Calculated properties

Calculations on CuPtGe<sub>24</sub>Si<sub>32</sub>P<sub>6</sub> (P1, No. 1) with r2SCAN (remark: the magnetic order is undecided) yield a magnetic moment of 0.01 μ_B/atom.
With r2SCAN, we obtain for IrAl5 (I4/mcm) a G of 57 GPa and an elastic modulus of 147 GPa.